Calculated properties

crystal, system, theory, remark, ΔE of fission into supported clusters of size 3 and 3 [eV]
a 6-atom Ru cluster on bare TiC(100), "lowest form found, unreacted with the surface", r²SCAN+rVV10, this method missed its lab check; rests on an intact structure that is metastable against reacting with the surface, 3.71